r2SCAN predicts that HfAuAl (space group P-6m2) has a ΔH$_{f}$ of -0.61 eV per atom. HSE06 gives the neutral gallium vacancy (site 2 of 2) in AlGa$_{2}$CrO$_{6}$ (space group R3, rhombohedral) (40-atom supercell, elemental reference states) (remark: doubtful: it includes the strain energy of another functional's geometry) a formation enthalpy of 7.90 eV. HSE06 gives Br substituting for Se in chalcopyrite CuAlSe2 (space group I-42d) (1 in 16) a theoretical max. energy gap near E$_{F}$ of 1.531 eV and a theoretical occupied-unoccupied gap of 0.000 eV. In experiments on undoped CuAlSe2 (chalcopyrite, I-42d), the band gap is 2.67 eV (298 K). SOGGA predicts that Rh$_{2}$LaO$_{6}$ (space group P$\bar{3}$1m, trigonal) has a ΔH$_{f}$ of -1.52 eV per atom. HSE06 predicts that a neutral Hf vacancy (site 2 of 2) in Hf3ZrO8 (space group C2/m) (36-atom cell) has a theoretical max. energy gap near E$_{F}$ of 2.942 eV, a theoretical occupied-unoccupied gap of 2.104 eV, a total spin moment per cell of 4 Bohr magnetons and a max. atomic spin moment m$_{s}$ of 0.857 Bohr magnetons. r2SCAN gives In$_{4}$Ni$_{4}$Co$_{4}$ZrHf$_{3}$ (space group P$\bar{4}$3m, cubic) a ΔH$_{f}$ of -0.38 eV per atom. PBEsol gives Sc4MnCrCo6 (space group C2/m) a theoretical E$_{g}$ of 0.00 eV. PBEsol gives the (10-10) surface of TiNbMo4Ru2 (space group R-3m) (5.1 Å film) a D(E) averaged from about 0.2 eV below to about 0.2 eV above E$_{F}$ of 1.197 states/eV per atom. PBEsol gives a manganese dopant on a rhodium site in Cu$_{2}$RhSc (space group P4/mmm, tetragonal) (sublattice concentration 1/8) a D(E) averaged from about 0.4 eV below to about 0.4 eV above E$_{F}$ of 0.295 states/eV per atom, a spin polarization around the Fermi energy of -29.90 %, a total spin moment per cell of 1.787 Bohr magnetons and a max. atomic spin moment m$_{s}$ of 2.356 Bohr magnetons. LDA gives a neutral Al vacancy in AlB3N4 (space group P-43m) (64-atom cell, from the pure elements) (remark: doubtful: it includes the strain energy of another functional's geometry) a formation enthalpy of 7.23 eV. PBEsol predicts that a gold dopant on a copper site (4-fold site) in InCu$_{3}$O$_{6}$ (space group C2/m, monoclinic) (sublattice concentration 1/9) (remark: doubtful: the cells may be in different spin or electronic states, so their differences needn't come from the stated change) has a D(E) averaged from about 0.4 eV below to about 0.4 eV above E$_{F}$ of 0.570 states/eV per atom, a spin polarization around the Fermi energy of -0.33 % and a max. atomic spin moment m$_{s}$ of 0.398 Bohr magnetons. GAM predicts that a calcium dopant on an indium site in InSiTe$_{3}$ (space group P$\bar{3}$1m, trigonal) (sublattice concentration 1/6) (remark: doubtful: it includes the strain energy of another functional's geometry) has a substitution energy E$_{sub}$ of -1.55 eV.